Calculated properties

Within r²SCAN+rVV10, C4H6ClCuN10 (P2/c) is found to have a mean Bader charge (Cu) of 0.88 e, a mean Bader charge (C) of 0.95 e, a mean Bader charge (N) of -0.46 e, a mean Bader charge (H) of 0.10 e and a mean Bader charge (Cl) of -0.69 e.
Within r2SCAN, tetragonal Rh4Pt5Zn (P4/mmm) is found to have a colour CIELAB (L*) of 89, a colour CIELAB (a*) of 0.00, a colour CIELAB (b*) of 3 and a colour CIELAB (C*) of 3.